compound  system  method  remark  result
hydroxylated monoclinic HfO$_2$(001) surface bearing 7.6 bridging OH/nm², after 3.8 OH/nm² were substituted by F  reaction OH(surface) + HF(g) → F(surface) + H2O(g), surface area of 1.05 nm² per cell  HSE06//r²SCAN+rVV10  not checked against measurements  mean reaction energy (from zero up to this coverage) -0.47 eV; mean reaction energy (from 1.9 per nm² up to this coverage) -0.45 eV
partially Cl-substituted Si(110):H (one H per top Si atom, 9.6 H nm⁻² exchanged for Cl)  reaction H(surface) + HCl(g) → Cl(surface) + H2(g), surface area of 1.25 nm² per cell  r²SCAN+rVV10  this method missed its lab check on metals  mean reaction energy (from zero up to this coverage) -0.62 eV; mean reaction energy (from 7.2 per nm² up to this coverage) -0.35 eV
Cl-covered Cu(100) at a coverage of 1.0 Cl atoms/nm², starting from the clean surface  reaction HCl(g) → Cl(surface) + 1/2 H2(g), surface area of 1.01 nm² per cell  rev-vdW-DF2//r²SCAN+rVV10  r2SCAN+rVV10 missed its lab check  mean reaction energy (from zero up to this coverage) -1.21 eV